Calculated properties

The band of the O-H stretch of hydrogen-bonded OH bonded to Si (one mode per cell) at the reacting site after the step O-HfCl(OH)2* + H2O → O-Hf(OH)3* + HCl (earlier: HfCl4 binds at O-H and loses Cl as HCl, then H2O replaces the grafted group's Cl with OH, releasing HCl (twice)) on α-cristobalite SiO2(101) with 4.9 single silanols per nm² (1.6 nm² cell) was studied in DFT (PBEsol) (remark: not checked against measurements; the product may have lower forms), where its infrared intensity per cell for polarization perpendicular to the surface equals 240 km/mol.
The band of the wag of NH2 bonded to Al and Hf (mixed with the bend of NH bonded to three Al; one mode per cell) at the reacting site after the step N-H* + N-Hf(NH2)3* → (N)2Hf(NH2)2* + NH3 (earlier: HfCl4 binds at N-H and loses Cl as HCl, then NH3 replaces the grafted group's Cl with NH2, releasing HCl (three times)) on AlN(10-10) with NH2 and H coadsorbed one per site on all first-layer Al and N atoms respectively (0.9 nm² surface cell) was studied in r2SCAN+rVV10 (remark: not checked against measurements; the product may have lower forms), where its infrared intensity per cell for polarization perpendicular to the surface equals 10 km/mol.